DFT results

WGaCl<sub>6</sub> (F-43m) by revTPSS (remark: doubtful: it includes the strain energy of another functional's geometry) -> formation enthalpy -0.73 eV per atom